Calculated properties

PBE0-D3(BJ) on r2SCAN+rVV10 geometries gives the reaction W-O + NH3 → W-NH2 + H-O of one molecule with one W-O bond in amorphous phase of WO<sub>3</sub> (for one 1.69 Å W–O bond taken as typical, the attacked W having 6 O neighbours and the leaving O having 1 W neighbours) (remark: not checked against measurements; a learned potential made the glass; other bonds change too; its cells are open ones, with large voids; the search is unsure in glasses with a metal) a reactant complex energy with respect to the isolated molecule and the empty glass of -1.27 eV.

BEEF-vdW + harmonic transition-state theory on rescaled rev-vdW-DF2 geometries and vibrations gives inward N diffusion at W(100) (1.2 N/nm², most stable surface site → most stable subsurface site within the top 2.15 Å) (remark: the same calculation in rev-vdW-DF2 missed its lab check) a log₁₀[k(200 °C)/s⁻¹] of -36.0, a log₁₀[k(300 °C)/s⁻¹] of -27.5 and a log₁₀[k(400 °C)/s⁻¹] of -21.5.